DFT results

compound; functional; remark; average Z*(Ge) [e]; average Z*(S) [e]; average Z*(Sb) [e]
glassy S0.49Sb0.37Ge0.14; r²SCAN+rVV10; a learned potential made the glass; 2.40; -2.04; 1.76